DFT results

Na8GeAs4 (space group Fd-3m), Ge vacancy, in the growth that favours it most by r²SCAN with HSE06 band edges (remark: further charges may be stable) -> formation energy with Fermi level at valence band top (charge +2) 0.29 eV, formation energy with Fermi level at valence band top (charge +1) 0.68 eV
monoclinic Ba₅SrO₆ (space group #12), Hᵢ defect, optimal growth conditions for forming the defect by r²SCAN with HSE06 band edges -> formation energy with Fermi level at valence band top (charge +1) -1.27 eV, formation energy with Fermi level at valence band top (charge -1) 4.23 eV
triclinic Ru₃Al₂Si₃ (space group #2), V(Al) defect, Wyckoff position 2i (0.42, 0.67, 0.06), at the chemical potential limit that most favours the defect by r²SCAN with HSE06 band edges -> formation energy with Fermi level at valence band top (charge 0) 1.94 eV, formation energy with Fermi level at valence band top (charge -1) 1.94 eV, formation energy with Fermi level at valence band top (charge -2) 1.95 eV, formation energy with Fermi level at valence band top (charge -3) 1.97 eV
monoclinic RbBaScSi₃O₉ (space group #14), Hᵢ defect, optimal growth conditions for forming the defect by r²SCAN with HSE06 band edges -> formation energy with Fermi level at valence band top (charge +1) -1.98 eV, formation energy with Fermi level at valence band top (charge -1) 6.49 eV
YCuTeS (space group P21/c), Zr on Y's site, in the growth that favours it most by r²SCAN with HSE06 band edges -> formation energy with Fermi level at valence band top (charge +1) 0.48 eV, formation energy with Fermi level at valence band top (charge 0) 1.47 eV, formation energy with Fermi level at valence band top (charge -1) 2.80 eV
rhombohedral HgInAsSe (space group #160), Sn(In) defect, optimal growth conditions for forming the defect by r²SCAN+rVV10 with HSE06 band edges (remark: Its formation energy is below zero at every Fermi level, so either the crystal takes up this defect in bulk, or a competing phase that would limit it isn't listed) -> formation energy with Fermi level at valence band top (charge +1) -0.41 eV, formation energy with Fermi level at valence band top (charge 0) -0.21 eV
monoclinic CdSnSbP (space group #9), Li(Cd) defect, optimal growth conditions for forming the defect by r²SCAN+rVV10 with HSE06 band edges -> formation energy with Fermi level at valence band top (charge 0) 1.00 eV, formation energy with Fermi level at valence band top (charge -1) 1.02 eV
tetragonal CaCu₂O₄ (space group #88), Cu(Ca) defect, chemical potentials set by the host's decomposition products by r²SCAN with HSE06 band edges -> formation energy with Fermi level at valence band top (charge 0) 1.98 eV, formation energy with Fermi level at valence band top (charge -1) 3.96 eV